r2SCAN with HSE06 band edges gives a Zn vacancy (V_{Zn}) in MgZn2Se3 (Cc, #9) (site 4a at 0.0 0.25 0.5) a number of unpaired spins in charge state +2 of 0.00, a number of unpaired spins in charge state -1 of 1 and a number of unpaired spins in charge state -2 of 0.00.
r2SCAN with HSE06 band edges predicts that a C atom occupying an O lattice site (C_{O}) in Y3CuO6 (P-1, #2) (site 2i at 0.15 0.29 0.39) (remark: further charges may be stable) has a number of unpaired spins in charge state +4 of 0.00 and a number of unpaired spins in charge state +1 of 1.
r2SCAN with HSE06 band edges predicts that N on O's site in Ca2Mg(PO4)2·2H2O (P-1) (site 2i at 0.07 0.95 0.28) has a number of unpaired spins in charge state +1 of 0.00, a number of unpaired spins in charge state 0 of 1 and a number of unpaired spins in charge state -1 of 0.00.
r2SCAN with HSE06 band edges gives an O vacancy (V_{O}) in β-K2SO4-type Ba2SiO4 (site 4c at 0.49 0.25 0.58) (remark: further charges may be stable; From another starting structure this defect rearranged the whole cell, so a lower form exists, its energies are upper limits, and its levels may be wrong) a number of unpaired spins in charge state +2 of 0.00, a number of unpaired spins in charge state +1 of 1, a number of unpaired spins in charge state 0 of 0.00, a number of unpaired spins in charge state -1 of 1 and a number of unpaired spins in charge state -2 of 2.
r2SCAN with HSE06 band edges gives a Mg vacancy (V_{Mg}) in MgGaF5 (C222_1, #20) a number of unpaired spins in charge state +1 of 1, a number of unpaired spins in charge state 0 of 0.00, a number of unpaired spins in charge state -1 of 1 and a number of unpaired spins in charge state -2 of 0.00.
r2SCAN with HSE06 band edges gives an O vacancy (V_{O}) in LaSb5O12 (R-3m, #166) (site 18h at 0.13 0.87 0.72) (remark: further charges may be stable) a number of unpaired spins in charge state +2 of 0.00, a number of unpaired spins in charge state 0 of 0.00, a number of unpaired spins in charge state -1 of 1 and a number of unpaired spins in charge state -2 of 0.00.
r2SCAN with HSE06 band edges gives a Cl atom occupying a S lattice site (Cl_{S}) in arsenopyrite-type FeSbS a number of unpaired spins in charge state +1 of 0.00, a number of unpaired spins in charge state 0 of 1 and a number of unpaired spins in charge state -1 of 0.00.
r2SCAN+rVV10 with HSE06 band edges gives a Pa interstitial (Pa_{i}) in RbPaS3 (Pm-3m, #221) (remark: further charges may be stable) a number of unpaired spins in charge state +5 of 0.00, a number of unpaired spins in charge state +4 of 1, a number of unpaired spins in charge state +3 of 2 and a number of unpaired spins in charge state 0 of 3.